DFT results

HISS run on oxygen vacancy in amorphous In–Ga–Zn–O (In:Ga:Zn = 10:1:1) (remark: a learned potential made the glass; not checked against measurements; some of its traps are shallow in r2SCAN, and may ionise in a larger cell) finished: standard deviation among samples of the (+2/0) adiabatic transition level, each charge's most stable site = 0.16 eV
DFT-r2SCAN run on an O vacancy in amorphous In-Zn oxide (In:Zn = 1:1) (remark: a learned potential made the glass; not checked against measurements; the RPA puts such levels lower in energy; some of its traps are shallow in r2SCAN, and may ionise in a larger cell) finished: standard deviation among samples of the (+2/0) adiabatic transition level, each charge's most stable site = 0.12 eV